Compound & Space group & Theory & Formation energy [eV per atom] \\
\hline
Nb$_{4}$AlC$_{2}$P & #187 & DFT (r2SCAN) & -0.73 \\
ordered ScHf$_{0.5}$Ti$_{1.5}$N$_{3}$ & #12 & DFT (r2SCAN) & -2.02 \\